Computed values

UFeGa5 (P4/mmm) by DFT (r2SCAN) (remark: metallic, and in good metals electrons carry most of the heat) → B/G 1.44, longitudinal sound velocity 4.58 km s⁻¹, vt 2.75 km s⁻¹, average sound velocity 3.04 km s⁻¹, T_Debye 348 K, lower limit of lattice thermal conductivity 0.83 W m⁻¹ K⁻¹
YAu4Zn2 (I4/mmm) by DFT (r2SCAN) (remark: metallic, and in good metals electrons carry most of the heat) → B/G 5.01, longitudinal sound velocity 3.45 km s⁻¹, vt 1.37 km s⁻¹, average sound velocity 1.55 km s⁻¹, T_Debye 176 K, lower limit of lattice thermal conductivity 0.50 W m⁻¹ K⁻¹
GeS (I4/m) by r²SCAN+rVV10 → B/G 2.04, longitudinal sound velocity 3.24 km s⁻¹, vt 1.76 km s⁻¹, average sound velocity 1.97 km s⁻¹, T_Debye 201 K, lower limit of lattice thermal conductivity 0.45 W m⁻¹ K⁻¹
MgRh2In2 (Imma) by DFT (r2SCAN) (remark: metallic, and in good metals electrons carry most of the heat) → B/G 1.81, longitudinal sound velocity 4.64 km s⁻¹, vt 2.62 km s⁻¹, average sound velocity 2.91 km s⁻¹, T_Debye 326 K, lower limit of lattice thermal conductivity 0.78 W m⁻¹ K⁻¹